First-principles data

GaPd7As2 (I4/mmm) by r2SCAN -> lattice constant a 3.972 Å, lattice constant c 20.11 Å
Ni3Pt3Fe (R3m), (11-20) slab, 6.6 Å thick film by PBEsol (remark: doubtful: the cell isn't fully relaxed) -> surface energy 2.3 J/m2
SrSnS2 (P21/m), (110) surface, 8.8 Å film by PBEsol -> electron affinity 2.9 eV
GeSi5 (P2/c), (010) slab, 10.9 Å layer with hydrogen surface passivation by HSE06 -> calculated band gap 1.8 eV